{"formula": "LiIr3", "sg": "Imm2", "xc": "r2SCAN", "calculated VBM–CBM gap [eV]": 0.00}